HBr-modified a-HfO2 (0.8 HBr per nm² added to the bare surface), recoil ejection of Br from the surface, primary knock-on atom Br in the topmost position, 1 Br–Hf bond to the slab, directed along the normal toward vacuum, 1.19 nm² cell, 0 K
functional: r²SCAN molecular dynamics
remark: not checked against measurements; it probably comes clear as an ion, and the cost of making it neutral is counted; the fragment may still share charge with the slab where its flight was stopped; a learned potential made the glass; from the kinematics of one elastic head-on hit from behind, so not a sputtering threshold
minimum He ion energy to give the threshold recoil: 30.4 eV
minimum Ne ion energy to give the threshold recoil: 8.57 eV
minimum Ar ion energy to give the threshold recoil: 6.21 eV
minimum Kr ion energy to give the threshold recoil: 5.52 eV
minimum Xe ion energy to give the threshold recoil: 5.87 eV
minimum electron energy to give the threshold recoil: 172 keV

AlN(0001) with three F for every four top Al atoms, recoil ejection of N from the surface, N sitting 2.23 Å below the top atom, 4-fold coordinated to substrate Al, kicked straight out along the normal, lateral cell area 1.00 nm², 0 K
functional: r²SCAN molecular dynamics
remark: not checked against measurements; from the kinematics of one elastic head-on hit from behind, so not a sputtering threshold
minimum He ion energy to give the threshold recoil: 20.7 eV
minimum Ne ion energy to give the threshold recoil: 14.8 eV
minimum Ar ion energy to give the threshold recoil: 18.6 eV
minimum Kr ion energy to give the threshold recoil: 29.1 eV
minimum Xe ion energy to give the threshold recoil: 41.0 eV
minimum electron energy to give the threshold recoil: 84.3 keV

Ge(100)-(2×1), with one H on each dimer atom, recoil ejection of H from the surface, kick 25° from the outward normal at a random open azimuth to the H atom, which has 1 H-Ge bond to the surface and is outermost, 1.28 nm² cell at 0 K
functional: r²SCAN molecular dynamics
remark: this method missed its lab check on differences between elements' cohesive energies; from the kinematics of one elastic head-on hit from behind, so not a sputtering threshold
minimum He ion energy to give the threshold recoil: 5.03 eV
minimum Ne ion energy to give the threshold recoil: 17.8 eV
minimum Ar ion energy to give the threshold recoil: 33.7 eV
minimum Kr ion energy to give the threshold recoil: 68.8 eV
minimum Xe ion energy to give the threshold recoil: 107 eV
minimum electron energy to give the threshold recoil: 1.48 keV

fluorinated bixbyite In2O3(111), with 3.4 bridging F per nm², recoil ejection of F from the surface, kick 25° from the outward normal at a random open azimuth to the F atom, which has 2 F-In bonds to the surface and is outermost, 1.78 nm² cell at 0 K
functional: r²SCAN molecular dynamics
remark: not checked against measurements; a weaker kick sends it skimming sideways, and might free it in the end; from the kinematics of one elastic head-on hit from behind, so not a sputtering threshold
minimum He ion energy to give the threshold recoil: 11.1 eV
minimum Ne ion energy to give the threshold recoil: 6.37 eV
minimum Ar ion energy to give the threshold recoil: 7.28 eV
minimum Kr ion energy to give the threshold recoil: 10.6 eV
minimum Xe ion energy to give the threshold recoil: 14.4 eV
minimum electron energy to give the threshold recoil: 52.4 keV